First-principles data

KLu2AuO4 [P-3m1] / r²SCAN / high-frequency dielectric constant ε∞ (r2SCAN) 4.44